Simulation summary

crystal, system, functional, remark, result
clean germanium (001) 2×1 surface under an equibiaxial in-plane strain of +1.5%, "reaction GeH4(g) → GeH3* + H* (dissociative adsorption) at the two atoms of one dimer (bare Ge and bare Ge), 2.64 nm² cell", transition-state theory on HSE06-D3(BJ)//r²SCAN+rVV10, r2SCAN+rVV10 missed its lab check on barriers, "log10(rate/s⁻¹) per free site from the gas at 1 Torr, 300 °C 1.1; log10(rate/s⁻¹) per free site from the gas at 1 Torr, 400 °C 1.4; log10(rate/s⁻¹) per free site from the gas at 1 Torr, 500 °C 1.6; lg(k/s⁻¹), adsorbed state → TS, at 300 °C 6.6; lg(k/s⁻¹), adsorbed state → TS, at 400 °C 7.5; lg(k/s⁻¹), adsorbed state → TS, at 500 °C 8.1"
Si(100)-(2×1) surface with every surface dimer terminated by one H per atom, "etch step (*Si)SiF3 + H2O(g) → *SiH + SiF3(OH)(g) (H2O breaking the last Si-Si back bond; once the site has reacted with 2 HF), 1.18 nm² cell", transition-state theory on HSE06-D3(BJ)//r²SCAN+rVV10, r2SCAN+rVV10 missed its lab check on barriers, "log10(rate/s⁻¹) per free site, from the gas at 1 Torr and 25 °C -19.2; log10(rate/s⁻¹) per free site, from the gas at 1 Torr and 250 °C -10.0; log10(rate/s⁻¹) per free site, from the gas at 1 Torr and 600 °C -4.9; log10 of the rate coefficient in s⁻¹ for crossing the activation barrier from the adsorbed state, 25 °C -12.5; log10 of the rate coefficient in s⁻¹ for crossing the activation barrier from the adsorbed state, 250 °C -2.3"
(101)-oriented α-cristobalite SiO2 with 4.9 single surface silanol groups per square nanometer, "etch step (*O)SiF3 + HBr(g) → *OH + SiBrF3(g) (HBr breaking the last Si-O back bond; once the site has reacted with 2 HF), 1.63 nm² cell", transition-state theory on HSE06-D3(BJ)//r²SCAN+rVV10, r2SCAN+rVV10 missed its lab check on barriers; a higher saddle may lie on the way; the saddle covers only a later part of the step, log10(r/s⁻¹) for barrier crossing per vacant site from the gas at 1 Torr and 25 °C -15.4; log10(r/s⁻¹) for barrier crossing per vacant site from the gas at 1 Torr and 250 °C -8.0; log10(r/s⁻¹) for barrier crossing per vacant site from the gas at 1 Torr and 600 °C -4.0; log10(k/s⁻¹) for barrier crossing from the start of the reaction path at 25 °C -10.1; log10(k/s⁻¹) for barrier crossing from the start of the reaction path at 250 °C -0.1; log10(k/s⁻¹) for barrier crossing from the start of the reaction path at 600 °C 5.2
Si(001)-2x1:Cl, "reaction GeH2(g) + Cl* → GeH2Cl* (insertion in a surface bond) at a surface Ge atom next to Si, 2.36 nm² cell", transition-state theory on ωB97M-V//r²SCAN+rVV10, not checked against measurements; a barrierless path may exist, "log10(rate/s⁻¹) per free site from the gas at 1 Torr, 400 °C 3.0; log10(rate/s⁻¹) per free site from the gas at 1 Torr, 600 °C 2.7; log10(rate/s⁻¹) per free site from the gas at 1 Torr, 800 °C 2.6; log10(rate/s⁻¹) per free site from the gas at 1 Torr, 1000 °C 2.5; lg(k/s⁻¹), adsorbed state → TS, at 400 °C 11.1; lg(k/s⁻¹), adsorbed state → TS, at 600 °C 11.4"
a-Si3N4 with 4.3 NH2/nm² and 4.3 NH/nm², "etch step (*N)2SiF2 + H2O(g) → (*N)SiF2(OH) + *NH (H2O breaking the Si-N back bond; once the site has reacted with 1 HF), at the Si that starts bonded to F at 1.59, F at 1.61, N at 1.73 and N at 1.75 Å, whose 1.73 Å bond breaks, 1.16 nm² cell", transition-state theory on rev-vdW-DF2//r²SCAN+rVV10, "r2SCAN+rVV10 missed its lab check on barriers; its edge-sharing tetrahedra may be unusually reactive; one patch of a glass that a learned potential made; one site of one small amorphous model; the surface is metastable, as it has a lower form", log10(r/s⁻¹) for barrier crossing per vacant site from the gas at 1 Torr and 25 °C -16.9; log10(r/s⁻¹) for barrier crossing per vacant site from the gas at 1 Torr and 250 °C -8.9; log10(r/s⁻¹) for barrier crossing per vacant site from the gas at 1 Torr and 600 °C -4.5; log₁₀[k(25 °C)/s⁻¹] for reaction from the adsorbed complex -12.8; log₁₀[k(250 °C)/s⁻¹] for reaction from the adsorbed complex -2.3; log₁₀[k(600 °C)/s⁻¹] for reaction from the adsorbed complex 3.3
4H-SiC(0001) surface with each topmost Si atom terminated by one H atom, "etch step (*C)3SiH + HF(g) → (*C)3SiF + H2(g) (HF replacing H), 0.98 nm² cell", transition-state theory on rev-vdW-DF2//r²SCAN+rVV10, r2SCAN+rVV10 missed its lab check on barriers; on the hexagonally stacked one of this polytype's two terraces, log10(r/s⁻¹) for barrier crossing per vacant site from the gas at 1 Torr and 25 °C -18.3; log10(r/s⁻¹) for barrier crossing per vacant site from the gas at 1 Torr and 250 °C -9.0; log10(r/s⁻¹) for barrier crossing per vacant site from the gas at 1 Torr and 600 °C -4.0; log₁₀[k(25 °C)/s⁻¹] for reaction from the adsorbed complex -11.3